DFT results

When a (100) surface slab of LaPtAuSi<sub>2</sub> (about 11 Å thick, orientation given in the ordered crystal's axes, with copper in place of the outermost gold) is calculated with r2SCAN meta-GGA, the electronic density of states near the Fermi level (within about 0.2 eV) is 0.482 states/eV per atom. When SnBi<sub>4</sub>S<sub>7</sub> (Cm) is calculated with PET-MAD-S 1.6 (machine-learned potential), the E<sub>form</sub> is -0.44 eV per atom. We ran MACE-MPA-0 (machine-learned potential) on a neutral Pd vacancy (13-fold site) in Pd2Sn (P-62m) (27-atom cell, Sn-rich) and found that its ΔE<sub>f</sub> is 0.30 eV. When Ir<sub>4</sub>Ag<sub>3</sub> (Fmmm) is calculated with rev-vdW-DF2, the computed band gap is 0.00 eV. We ran TM on a Sn dopant on a Sb site (Sn<sub>Sb</sub>) in HfTiSb (P4/nmm) (substitution level 1/8) (remark: doubtful: it includes the strain energy of another functional's geometry) and found that its energy of substitution is 0.39 eV. We ran r2SCAN meta-GGA on a sheet of PdF4 and found that its WF is 9.60 eV. We ran MACE-MPA-0+D3(BJ) (machine-learned potential) on a Bi dopant on a Pt site (Bi<sub>Pt</sub>) (site 2 of 2) in HfPt<sub>3</sub>S<sub>8</sub> (C2/m) (substitution level 1/9) and found that its energy of substitution is 0.51 eV. We ran r2SCAN+rVV10 on NbVO<sub>5</sub> (Pmn2<sub>1</sub>) (remark: doubtful: the cell and its end members may not have kept one structure) and found that its formation energy referenced to the Pmmn phases of V<sub>2</sub>O<sub>5</sub> and Nb<sub>2</sub>O<sub>5</sub> is 21.05 meV atom⁻¹. We ran r2SCAN+D3(BJ) on a 2D form of Sn<sub>2</sub>WMo<sub>2</sub>S<sub>10</sub> (Cm) (layer count 2) and found that its IP is 5.91 eV. We ran SOGGA on a neutral Sn monovacancy (V<sub>Sn</sub>) (site 4 of 7) in ordered Sn<sub>0.5</sub>Ge<sub>0.5</sub> (R3m) (42-atom supercell, Sn-rich conditions) (remark: doubtful: it includes the strain energy of another functional's geometry) and found that its ΔE<sub>f</sub> is 1.07 eV. When Ge<sub>6</sub>AsNO<sub>8</sub>F<sub>6</sub> (R3) is calculated with r2SCAN+rVV10, the median of the optical transition energies is 7.255 eV. We ran DFT (PBEsol) on Tl<sub>2</sub>TiCl<sub>2</sub>Br<sub>4</sub>(001) surface (C2/m) (slab thickness = 11.7 Å) and found that its IP is 6.50 eV. When Ba<sub>3</sub>GeO(001) surface (Pnma) (slab thickness = 7.4 Å) is calculated with r2SCAN+D3(BJ), the IP is 1.79 eV. We ran r2SCAN meta-GGA on a Pd dopant on a Pt site (Pd<sub>Pt</sub>) in Ca<sub>2</sub>PtAu (Amm2) (substitution level 1/6) and found that its energy of substitution is 0.53 eV. When Ti<sub>3</sub>IrCo<sub>2</sub>(110) surface (P4/mmm) (slab thickness = 8.3 Å) is calculated with r2SCAN meta-GGA (remark: doubtful), the magnetic moment is 0.16 μ_B/atom. When a neutral Ir monovacancy (V<sub>Ir</sub>) (next to 2 In and 10 Ir) in Ir<sub>7</sub>In (Fm-3m) (32-atom supercell, Ir-rich conditions) is calculated with r2SCAN meta-GGA, the ΔE<sub>f</sub> is 1.43 eV. We ran r2SCAN meta-GGA on InSbTe<sub>2</sub>(11-20) surface (R3m) (slab thickness = 8.6 Å) and found that its E<sub>vac</sub> − E<sub>CBM</sub> is 3.81 eV. We ran HSE06 hybrid DFT on As substituting for Po in SrPo (Fm-3m) (1 in 16) (remark: doubtful) and found that its total spin magnetic moment of the cell is 1 μB and its maximum local spin moment is 0.201 μB. When a 2D form of Ti<sub>2</sub>VSn<sub>2</sub>S<sub>10</sub> (C2/m) (layer count 2) is calculated with HSE06+D3(BJ), the magnetic moment is 0.07 μ_B/atom. We ran DFT (PBEsol) on a neutral Mg-on-Ni antisite in MgNiO3 (R-3) (40-atom cell) and found that its total spin magnetic moment of the cell is 2 μB and its maximum local spin moment is 0.204 μB. When Sr<sub>2</sub>IrZn(11-20) surface (R3m) (slab thickness = 19.5 Å) is calculated with HSE06 hybrid DFT, the electronic density of states near the Fermi level (within about 0.2 eV) is 0.532 states/eV per atom. We ran PET-MAD-S 1.6 (machine-learned potential) on Sc<sub>4</sub>Pb<sub>3</sub>Ge<sub>5</sub> (Cm) and found that its volume per atom is 21.3 Å³/atom. When the (11-20) surface of MgAgCl3 (R-3) (9.7 Å film) is calculated with r2SCAN meta-GGA, the E<sub>vac</sub> − E<sub>CBM</sub> is 3.81 eV. We ran DFT-LDA on an Al dopant on a Mn site (Al<sub>Mn</sub>) in MnSe (I-4m2) (substitution level 1/16) (remark: doubtful: the moment doesn't fit the electron count, so bands are partly filled on this k-mesh) and found that its total spin magnetic moment of the cell is 4.372 μB and its maximum local spin moment is 4.522 μB. In the lab, PbSe (Fm-3m) shows a band gap of 0.27 eV (cubic, 300 K). We ran HSE06 hybrid DFT on rock-salt PbSe (Fm-3m) and found that its computed maximum bandgap in the neighbourhood of the Fermi energy is 0.751 eV and its computed E<sub>LUMO</sub> − E<sub>HOMO</sub> is 0.751 eV. When a neutral Sb-on-P antisite (site 2 of 3) in Ga6P3As2Sb (Pmm2) (24-atom cell, from the pure elements) is calculated with AM05, the ΔE<sub>f</sub> is 0.71 eV. We ran r2SCAN meta-GGA on Ge<sub>2</sub>Bi<sub>2</sub>Se<sub>5</sub> (Cm) and found that its volume per atom is 28.2 Å³/atom. We ran DFT (PBEsol) on the (11-20) surface of Hf2ZrTiN4 (P3m1) (4.6 Å film) and found that its electronic density of states near the Fermi level (within about 0.2 eV) is 0.654 states/eV per atom. When SrZnGa(100) surface (Imm2) (slab thickness = 9.2 Å) is calculated with BEEF-vdW, the electronic density of states near the Fermi level (within about 0.2 eV) is 0.560 states/eV per atom. When Sc3InAl2N6 (Pm) is calculated with HSE06 hybrid DFT, the computed maximum bandgap in the neighbourhood of the Fermi energy is 2.337 eV and the computed E<sub>LUMO</sub> − E<sub>HOMO</sub> is 2.337 eV. We ran HSE06 hybrid DFT on an O dopant on a F site (O<sub>F</sub>) in Hg<sub>3</sub>S<sub>2</sub>F<sub>2</sub> (I2<sub>1</sub>3) (25% O-doped) (remark: doubtful: the run may have ended in a false, metastable or unconverged electronic or spin state) and found that its computed maximum bandgap in the neighbourhood of the Fermi energy is 1.074 eV and its computed E<sub>LUMO</sub> − E<sub>HOMO</sub> is 0.000 eV. We ran r2SCAN meta-GGA on ordered MgSi<sub>0.5</sub>Ge<sub>0.5</sub>PAs (C2) and found that its volume per atom is 22.6 Å³/atom.